| Formula | Space group | Case | Functional | Remark | Result |
|---|---|---|---|---|---|
| B2PN | No. 115 | - | GFN1-xTB (tight binding) | - | elastic tensor component C13 135.2 GPa; elastic tensor component C33 456.6 GPa; elastic tensor component C44 220.4 GPa; isotropic Poisson ratio (VRH) 0.181; calculated Vickers hardness (empirical relation) 28.81 GPa; speed of sound (longitudinal, polycrystalline) 12.53 km s⁻¹ |
| Al5PSb4 | R3m | at 4.5 GPa | DFT-r2SCAN | without LO-TO splitting | top zone-centre optical mode 452 cm⁻¹ |
| W2NiAl3 | No. 166 | -4.5% uniaxial strain along [0001] | CHGNet 0.3.0 (machine-learned potential) | without LO-TO splitting | top zone-centre optical mode 528 cm⁻¹ |
| MoPtAl2 | No. 123 | - | DFT-PBEsol | without LO-TO splitting | top zone-centre optical mode 364 cm⁻¹ |
| ZnZr2N | No. 160 | - | DFT-PBEsol | - | θD from elastic constants 404.7 K |
| HfPtPd2 | P4/mmm | - | DFT-PBEsol | - | elastic tensor component C13 163.7 GPa; elastic tensor component C33 324.1 GPa; elastic tensor component C44 121.4 GPa; ħω_p (directional average) 2.467 eV; Drude plasma frequency for light polarized in the basal plane 2.471 eV; c-axis Drude plasma frequency 2.458 eV |
| DyRh2PtB | P4/mmm | - | PET-OMat-S (machine-learned potential) | - | formation energy from the elements -0.86 eV atom⁻¹ |
| Cs2ZnF5 | No. 123 | -2% biaxial strain in the (001) plane | WC | doubtful: the average over energy may be far from the value at the Fermi level itself, and can even change the other way | electronic density of states near the Fermi level (within about 0.2 eV) 0.852 states/eV per atom |